Simulation summary

GeO2-covered Ge(001) (model #2), Ge dangling bond (backed by three Ge) (charge -1; 0.3 Å into the amorphous GeO2 from the interface; nearest its centre are Ge at 0.0 Å, Ge at 2.5 Å and Ge at 2.6 Å) in a stack by PBEsol on HSE06 geometries (remark: atoms' shifts narrowly missed their lab check; one small model of the interface) → initial-state contribution to the defect-induced Ge 2p binding-energy shift ΔEB of an individual atom 4.0 Å from the defect center (algebraically 2nd highest of 3 distinct shifts at that distance) -0.21 eV, defect-induced ΔEB(Ge 2p) (initial state, one atom 4.0 Å from the defect center, highest of 3 distinct values there) -0.13 eV, defect-induced initial-state Ge 2p core-level shift for one atom 4.1 Å from the defect center -0.27 eV, defect-induced initial-state O 1s core-level shift for one atom 4.1 Å from the defect center -0.12 eV